Simulation summary

| formula | space group | system | functional | result |
|---|---|---|---|---|
| Hf$_{2}$MnIn | P4/mmm, #123 | - | vdW-DF2 | theoretical VBM–CBM gap 0.00 eV |
| Lu$_{3}$PdNi$_{2}$ | P4/mmm, #123 | -1% biaxial strain in the (100) plane | MS0 | theoretical VBM–CBM gap 0.00 eV |
| InGa3Sb3As | R3m | - | HSE06 | theoretical VBM–CBM gap 0.55 eV |
| Nb$_{9}$AsO$_{25}$ | P4/n, #85 | - | HSEsol | theoretical VBM–CBM gap 3.72 eV |
| TiAu$_{4}$ | I4/m, #87 | -2% biaxial strain in the (001) plane | r²SCAN | E(ε) − E(0) 4.392 meV/atom; mean biaxial stress (tension positive) -1.942 GPa |
| InCuS2 | R-3m | - | MACE-MPA-0+D3(BJ) (machine-learned potential) | lowest zone-center optical phonon frequency (negative if imaginary) 75.10 cm⁻¹ |
| MnCo2In | Fm-3m | - | OFR2 | net spin moment 1.12 μ_B/atom |
| Y2Cu2Se | P-6m2 | - | PET-OMat-S (machine-learned potential) | lowest zone-center optical phonon frequency (negative if imaginary) 76.81 cm⁻¹ |